PBE0-D3(BJ)//ωB97X-D3(BJ) gives the gas-phase dissociative electron attachment e⁻ + PMe2(OtBu) → PMe(OtBu) + CH3⁻ (remark: not checked against measurements) a 0 K thermochemical threshold energy of 3.02 eV.
ωB97M-V//ωB97X-D3(BJ) gives the gas-phase dissociative ionization e⁻ + NbBr3 → NbBr2⁺ + Br + 2 e⁻ (remark: not checked against measurements) a 0 K thermochemical threshold energy of 11.51 eV.
PBE0-D3(BJ)//ωB97X-D3(BJ) predicts that the gas-phase EI fragmentation SnH2F + e⁻ → [SnH2]⁺ (ion–neutral complex) + F + 2e⁻ (remark: not checked against measurements) has a 0 K thermochemical threshold energy of 11.59 eV.
B2GP-PLYP-D3(BJ)//ωB97X-D3(BJ) gives the gas-phase dissociative electron attachment e⁻ + CrH2 → CrH⁻ + H (remark: not checked against measurements; a ground state's spin is unsure) a 0 K thermochemical threshold energy of 1.57 eV.